thermal ALD of CuAl on Al/Cu-terminated η2-CuAl(001) (axes b < c < a) from [CuI]3, then AlCl3, then H2, doses: 10 Pa for 2 s then 100 Pa for 10 s then 100 Pa for 10 s, with 5 s purges
functional: a mean-field microkinetic model on r²SCAN+rVV10//rev-vdW-DF2 (worse than guessing on published processes)
remark: this model missed its lab check; growth may be false or begin too cold, as the functionals may put it too far downhill; growth from the precursor alone may be false; saturation is unsure, as dense layers rebuild the surface; unlimited, CVD-like growth from an endless supply of gas, off the film's composition, with solid CuI favoured
net GPC (Al, 200 °C): 0.00 atoms/nm²
net GPC (Cu, 200 °C): 44 atoms/nm²

dissociation of adsorbed CH2CN into adsorbed CHCN and H on Ni/Si-terminated NiSi(010) (b < a < c setting)
functional: rev-vdW-DF2
remark: not checked against measurements
reaction energy for separately adsorbed reactants and products: 0.40 eV

RhAl (space group #221), P at an interstitial site, P_PH3 = P_H2 = 1 bar, solid solution only, compounds not considered
functional: PBEsol on rescaled r²SCAN geometries
remark: not checked against measurements; the small cell strains the interstitial, raising its energy
log10 of the equilibrium concentration of dissolved P in atoms per host atom at 100 °C: -70.8
log10 of the equilibrium concentration of dissolved P in atoms per host atom at 400 °C: -38.7
log10 of the equilibrium concentration of dissolved P in atoms per host atom at 800 °C: -23.7

indium gallium oxide (amorphous, 1 In per 1 Ga), O atom (neighbours Ga at 1.82 Å (which has 4 O), Ga at 2.01 Å (5 O), In at 2.16 Å (6 O), In at 2.20 Å (7 O)), melt-quench model no. 8, without defects, 1 eV smearing, energy calibration from the experimental ZnO peak position
functional: r²SCAN with a full core hole
remark: such values missed their lab check; a learned potential made the glass
E_onset (O K-edge, σ = 0.25 Mb): 532.69 eV
normalized first moment of the O K-edge XAS spectrum over 528–548 eV: 538.96 eV
1st peak energy in O K-XANES (of 2 peaks): 534.4 eV
O K-edge XAS peak position (peak 2 of 2): 538.3 eV

ZrN (space group #225), vacancy-mediated migration of Ca, Zr-site substitutional–vacancy pair, vacancy also on the Zr site
functional: optB86b-vdW on r²SCAN geometries
remark: the same calculation in r2SCAN missed its lab check
extrinsic diffusion activation energy (fixed vacancy concentration): 4.49 eV

the gas-phase abstraction SiH2I2 + GeH3 → SiH2I + GeH3I
functional: transition-state theory with Eckart tunneling on PBE0-D3(BJ)//ωB97X-D3(BJ)
log10 of the bimolecular rate constant in cm³/(molecule·s) at 100 °C (high-pressure limit): -14.0
log10 of the bimolecular rate constant in cm³/(molecule·s) at 200 °C (high-pressure limit): -13.8
log10 of the bimolecular rate constant in cm³/(molecule·s) at 300 °C (high-pressure limit): -13.6
log10 of the bimolecular rate constant in cm³/(molecule·s) at 400 °C (high-pressure limit): -13.5

ZB InP, N–P complex (N(P)–P(In)), charge 0, C3v symmetry, local vibrational mode: the 3rd highest of 7 found about its light atoms
functional: HSE06 at r²SCAN's lattice
remark: further local modes may be missing
harmonic wavenumber for a supercell of 64 lattice sites with single-k-point sampling: 375 cm⁻¹

Ge DB backed by three Ge atoms near the Ge(001)/SiO2 interface, 1.1 Å into the Ge from interface 2, total charge 0, reaction: Ge-H → bare Ge + H in a nearby bond
functional: r2SCAN meta-GGA
remark: one path at one site in one model; not checked against measurements
activation barrier in the forward direction: 1.90 eV

antiparallel bilayer of MoGe2N4 sliding from AbBcBbA BaAcAaB to AbBcBbA CbBaBbC stacking, sites labeled bottom to top, uppercase for anions and lowercase for cations
functional: rev-vdW-DF2
remark: not checked against measurements
unit-cell parameter frozen at the single-layer value: 3.010 Å
peak interlayer shear stress (out of AbBcBbA BaAcAaB stacking): 1080 MPa

homogeneous gas-phase protolytic reaction between MoOCl4 and CH3SH producing MoO(CH3S)Cl3 and HCl
functional: ωB97X-D3(BJ)
Mo–S internuclear separation for the new bond in the first-listed product: 2.28 Å
Mayer bond index for the Mo-S bond formed in the first product: 1.39
net atomic charge of Mo in the first product by Hirshfeld partitioning: 0.75 e
d(H–Cl) of the new bond in the second product: 1.28 Å
H–Cl Mayer bond order in the second product (new bond): 0.99

SiO2 on 4H-SiC(11-20), Si atom (bonded to 2 O at 1.76 to 1.79 Å, 1 C at 1.81 Å and 1 Si at 2.31 Å; 2.6 Å from the defect's centre; 0.8 Å into the amorphous SiO2 from the interface) at Si on C's site (charge +2; 0.3 Å into the 4H-SiC from the interface) in a stack
functional: HSE06 ΔSCF
remark: atoms' shifts narrowly missed their lab check; one small model of the interface; includes a wider rearrangement of the stack; atoms move off their sites; the frozen core made Si's shifts 12% too large in test molecules; includes this model's interface dipole; not converged with the cell's size
Si 2p binding energy shift with respect to the average in the interior of defect-free 4H-SiC: 2.24 eV

NO on CH2CHCH2/Mo(110) at a precoverage of 2.7 CH2CHCH2/nm², supercell area of 1.12 nm²
functional: optB88-vdW//rev-vdW-DF2
remark: the same calculation in rev-vdW-DF2 missed its lab check on clean surfaces
adsorbate binding energy (negative = attractive): -3.82 eV
change in adsorption energy relative to the clean surface (positive = weaker binding): -0.02 eV

SiH3SiHSiH3(ads) on TaSi2(10-12) (Si-term., 7.9 CH3/nm² preadsorbed), supercell area of 1.53 nm²
functional: optB88-vdW//rev-vdW-DF2
remark: the same calculation in rev-vdW-DF2 missed its lab check on clean surfaces; the surface itself rearranges; the layer rearranges into a higher form than its reference, and a lower one may exist; an adsorbed state may be short-lived; the layer has a lower arrangement that the search missed
ΔE_f [SiH4(g)/H2(g) reference]: 0.14 eV

gas-phase abstraction Ru(Me-amd)2(CO)2 + OH → Ru(CH3NC(CH3)NCH2)(Me-amd)(CO)2 + H2O, Me-amd: N,N'-dimethylacetamidinate
functional: collision theory for hard spheres 5 Å across
remark: not checked against measurements; no saddle was found, and the real rate may be far lower
log10 k_∞ at 100 °C (upper limit, k_∞ in cm³ molecule⁻¹ s⁻¹): -9.3
log10 k_∞ at 200 °C (upper limit, k_∞ in cm³ molecule⁻¹ s⁻¹): -9.2
log10 k_∞ at 300 °C (upper limit, k_∞ in cm³ molecule⁻¹ s⁻¹): -9.2
log10 k_∞ at 400 °C (upper limit, k_∞ in cm³ molecule⁻¹ s⁻¹): -9.1

Si(110) surface with each topmost Si atom bonded to one H atom, etch step (*Si)(*SiH)2Si• + XeF2(g) → (*Si)(*SiH)2SiF + XeF(g) (the dangling bond taking F from XeF2), cell area 1.25 nm²
functional: r²SCAN+rVV10
ZPE(TS) − ZPE(adsorbed reactant): -0.03 eV
ΔZPE (separated reactants → TS): -0.02 eV
zero-point energy correction to the adsorption energy prior to reaction: 0 eV

C (space group Fd-3m), Mg on C's site next to N on C's site, charge +1, spin 1, about C3v symmetry, nucleus: C with 3 C at 1.48 to 1.49 Å and 1 Mg at 1.87 Å, with the most spin, mean of 3 alike
functional: PBEsol on HSE06 geometries
isotropic HFCC for ¹³C: 17.0 MHz
¹³C anisotropic hyperfine parameter b (A∥ = a + 2b): 21.3 MHz
atomic spin population (Voronoi partitioning): 0.347 electrons

α-quartz SiO2 (space group P3221), Ge on Si's site next to interstitial H, net spin 0 μB at charge +1 and 1 μB at charge 0
functional: DD-r²SCAN
remark: it has rearranged away from the named sites; one charge is never the lowest (negative U); one vibration describes it poorly; such values missed their lab check
Huang–Rhys factor in charge state +1, starting from the geometry of charge state 0: 90
effective harmonic phonon energy of the q = +1 potential energy curve in the +1/0 configuration coordinate diagram: 37 meV
Huang–Rhys factor in charge state 0, starting from the geometry of charge state +1: 89
effective harmonic phonon energy of the q = 0 potential energy curve in the +1/0 configuration coordinate diagram: 30 meV
PL FWHM (0 K, hole capture, initial charge 0): 0.61 eV

Br2-induced Ge–Ge bond oxidation in a GeH2(GeH3)-GeH3 cluster modeling elemental Ge under aqueous conditions, extra explicit H2O: 3, etchant: 1 mol/L, mechanism: one-step oxidation
functional: ωB97M-V/SMD//B3LYP-D4
remark: this method missed its lab check
complexation free energy at 25 °C (reactant complex minus separated reactants): 51.8 kJ/mol
activation Gibbs energy ΔG‡ with respect to separated reactants, 2 Ge–Br bonds forming as Ge–Ge and Br–Br bonds break, 25 °C: 103.8 kJ/mol
ΔG(separated reactants → product complex) at 25 °C: -194.8 kJ/mol

SiC (space group P63mc), Nb on Si's site at the Si core of the basal 90° Shockley partial, 4H polytype, Burgers vector 1/3⟨1-100⟩, line along ⟨11-20⟩, glide plane (0001), core structure: glide set, with the double-period reconstruction, one defect per 12.3 Å of line
functional: HSE06 on r²SCAN geometries
remark: the same calculation in r2SCAN missed its lab check in Si
segregation energy to the dislocation for charge state +1, sign chosen so that positive means attraction: 1.00 eV
segregation energy to the dislocation for charge state 0, sign chosen so that positive means attraction: 1.50 eV
segregation energy to the dislocation for charge state -1, sign chosen so that positive means attraction: 1.68 eV

GaN (space group #186), N interstitial at a perfect basal screw dislocation, Burgers vector 1/3⟨11-20⟩, line along ⟨11-20⟩, core structure: shuffle set, in the middle of a six-membered ring, one defect per 12.7 Å of line
functional: HSE06 on r²SCAN geometries
remark: the same calculation in r2SCAN missed its lab check in Si
binding energy to the dislocation (positive = attractive) at a Fermi level 0.16 eV above the VBM: 3.36 eV
binding energy to the dislocation (positive = attractive) at a Fermi level 2.98 eV above the VBM: 3.74 eV

baddeleyite (ZrO2), Ge–Nb complex (Ge(Zr)–Nb(Zr)), lowest-energy configuration for each charge state
functional: r2SCAN meta-GGA
remark: its two charges lie on unlike sites or axes; not checked against measurements
trap level E_t − E_v (+/-): 2.91 eV
linear pressure coefficient of ε(+1/-1) − E_VBM: 42 meV/GPa
pressure derivative of the (+1/-1) level depth below the conduction-band minimum: -41 meV/GPa

AlN, layered hexagonal, buckling suppressed by constraint, cation-site dopants Ga (8.33%) and Lu (8.33%), fully relaxed, single Al40Ga4Lu4N48 SQS
functional: DFT (PBEsol)
remark: not checked against measurements
unit-cell edge length a: 3.357 Å
unit-cell parameter c: 4.243 Å

wurtzite Al0.67Sc0.33N(0001) film sandwiched between two Pt(111) electrodes under short-circuit boundary conditions, 8 cation planes thick, ordered alloy with zigzag chains of the rarer cation, fcc Pt strained to fit the film, abrupt single-domain model, polarized from bottom to top, with one N vacancy in the outermost layer at the bottom interface, one per 55 Å², neutral cell, planes counted from the interface that the polarization points away from
functional: r²SCAN+rVV10
remark: not checked against measurements
layer-resolved out-of-plane cation–anion polar shift (cation layer 7): 0.52 Å
layer-resolved out-of-plane cation–anion polar shift (cation layer 8): 0.57 Å

SiGe:Cd (F-43m, [Cd] = 1.5×10²¹ cm⁻³, 6.25% of the Si sublattice), long-range-ordered alloy, periodic impurities in the neutral charge state, lattice vectors from r2SCAN before doping, defect point group -43m
functional: r2SCAN meta-GGA
remark: not checked against measurements
average Cd nearest-neighbor distance: 2.545 Å
shift of Cd away from its nominal lattice site: 0.00 Å
mean bond distance between the atom to be replaced and its first neighbours in the perfect host crystal: 2.402 Å